1. praseodymium indium oxide PrInO3 [#185]: r²SCAN density ρ 6.56 g/cm³, E_compound − E_competing phases 13 meV/atom
2. Sc3GeTe2 [#70]: r²SCAN+rVV10 density ρ 5.39 g/cm³, E_compound − E_competing phases -12 meV/atom, cohesive energy (E_coh) 4.90 eV per atom, electronic density of states at the Fermi level N(EF) 0.42 per eV per atom
3. CaZnIn [Pnma]: r²SCAN+rVV10 density ρ 5.24 g/cm³, E_compound − E_competing phases -8 meV/atom, cohesive energy (E_coh) 2.65 eV per atom, electronic density of states at the Fermi level N(EF) 0.36 per eV per atom
4. CaNb15N16 [Fmm2]: r²SCAN density ρ 7.98 g/cm³, E_compound − E_competing phases 59 meV/atom, cohesive energy (E_coh) 6.76 eV per atom, electronic density of states at the Fermi level N(EF) 0.29 per eV per atom
5. Te [#221], non-spin-polarized: r²SCAN+D4 density ρ 6.63 g/cm³, electronic density of states at the Fermi level N(EF) 0.543 per eV per atom; vs experimental value: Te (hexagonal-rhombohedral, P3121): density = 6.25 g/cm³
6. ordered ScTe0.5Se0.5 [#160]: r²SCAN density ρ 5.43 g/cm³, E_compound − E_competing phases 43 meV/atom, cohesive energy (E_coh) 4.78 eV per atom, electronic density of states at the Fermi level N(EF) 0.12 per eV per atom
7. Bi7Ta3O18 [P1]: r²SCAN density ρ 9.28 g/cm³, E_compound − E_competing phases 3 meV/atom, cohesive energy (E_coh) 5.27 eV per atom; vs experimental value: Bi7Ta3O18 (phase not stated): density = 9.395 g/cm³ (from XRD lattice parameters)
8. Ba6Pd2Ag [P-31m]: r²SCAN density ρ 4.48 g/cm³, E_compound − E_competing phases 17 meV/atom, cohesive energy (E_coh) 2.94 eV per atom, electronic density of states at the Fermi level N(EF) 0.58 per eV per atom
9. strontium manganese fluoride SrMn2F6 [#162]: r²SCAN+U density ρ 3.76 g/cm³, E_compound − E_competing phases 37 meV/atom
10. FeSbSe [#14]: r²SCAN+rVV10 density ρ 7.99 g/cm³, E_compound − E_competing phases 81 meV/atom, cohesive energy (E_coh) 3.65 eV per atom; vs experimental value: density = 7.65 g/cm³ (arsenopyrite type, 298 K, X-ray density)
11. Ta6Sr3Si4O26 [#189]: r²SCAN density ρ 5.91 g/cm³, E_compound − E_competing phases 5 meV/atom, cohesive energy (E_coh) 6.94 eV per atom
12. La2Ni2Au intermetallic [#65]: r²SCAN density ρ 9.18 g/cm³, E_compound − E_competing phases 11 meV/atom, cohesive energy (E_coh) 4.62 eV per atom, electronic density of states at the Fermi level N(EF) 0.75 per eV per atom
13. scandium hafnium silicide Sc5Hf5Si6 [#38]: r²SCAN density ρ 7.17 g/cm³, E_compound − E_competing phases 31 meV/atom, cohesive energy (E_coh) 5.78 eV per atom, electronic density of states at the Fermi level N(EF) 0.36 per eV per atom
14. Al32Zn8Ni16La8C [#69], non-spin-polarized: r²SCAN density ρ 5.29 g/cm³, cohesive energy (E_coh) 4.23 eV per atom, electronic density of states at the Fermi level N(EF) 0.318 per eV per atom
15. neodymium manganese oxide NdMnO4 [#14]: r²SCAN density ρ 5.56 g/cm³, E_compound − E_competing phases -29 meV/atom
16. cubic BaZrO3 [Pm-3m]: r²SCAN+rVV10 density ρ 6.22 g/cm³, E_compound − E_competing phases -54 meV/atom, cohesive energy (E_coh) 7.00 eV per atom; vs experimental value: density = 6.26 g/cm³ (pycnometry)